Calculated properties

When a Ga atom (neighbours O at 1.80, 1.84 and 1.91 Å; H at 1.59 Å; nearest metal Ga at 3.02 Å; 1.59 Å from the defect) at an O vacancy holding one H (charge -1; as H on metal; the missing O was bonded to 2 Ga and 2 Zn; nearest metals Zn at 1.3 Å, Zn at 1.6 Å, Ga at 2.3 Å, In at 2.8 Å and Ga at 3.2 Å) in amorphous InGaZnO4 (cooled at 3 K/ps) is calculated with DFT (r2SCAN) (remark: not checked against measurements; a learned potential made the glass; it may ionize in a larger cell; metals trap two of the electrons, and in HSE06 such forms are almost never as stable as charge +1; without the cell's charged background, about 0.2 eV higher per unit of positive charge; with the core hole its sign may differ), the initial-state Ga 1s core-level shift (CLS) from the mean Ga binding energy in the defect-free film is -0.09 eV and the initial-state Ga 1s core-level binding energy shift relative to the same atom in the defect-free structure is -0.12 eV.